At the PBEsol level, Si: silicon with 1 O and 3 H added, in charge state −1, structure 296ca3 shows an energy from the start of -0.67 eV.

According to PBEsol, HfO2: polar orthorhombic HfO2 with 1 Si added, and 1 Hf and 2 O removed, in charge state +2, structure cf2124 has an energy from the start of 0.81 eV.

According to PBEsol, SiO2: α-quartz with 1 N and 2 H added, and 1 O removed, structure 2ded11 has an energy from the start of -0.83 eV.

According to PBEsol, MoS2: monolayer MoS2 with 3 O and 1 Si added, structure c17a28 has an energy from the start of -0.53 eV.

According to PBEsol, TiN: the TiN(001) surface with 3 O added, structure 1fcab8 has an energy from the start of -3.22 eV.

At the PBEsol level, SiC: 4H-SiC with 1 N and 1 H added, structure a8e4a3 shows an energy from the start of -0.63 eV.

According to PBEsol, Cu: the Cu(111) surface with 2 Si and 2 H added, structure 59b7ce has an energy from the start of -1.19 eV.

According to r2SCAN meta-GGA, WSe2: monolayer WSe2 with 2 Nb added, and 1 Se and 2 W removed, structure d4ef4f has an energy from the start of -3.59 eV.